First-principles data

[HSE06] CdHgSe2 (Cm): ΔEf = -0.54 eV per atom
[HSE06] SrAu2MgSn (I-4m2) (remark: without LO-TO splitting): top zone-centre optical mode = 216 1/cm
[TM] BeLi2Br4 (I-42m): calculated electronic band gap = 5.35 eV
[PBEsol] RbCdAsBr3Cl3 (P1), in the unit cell of RbCdSbBr3Cl3: lowest Γ-point phonon frequency excluding acoustic modes (imaginary reported as negative) = 28.93 1/cm